* ordered Hg<sub>0.5</sub>Cd<sub>0.5</sub>Se<sub>0.75</sub>Te<sub>0.25</sub> (space group Pm, no. 6), (100) biaxial strain, ε = +0.75%: PBEsol volume 30 Å³ per atom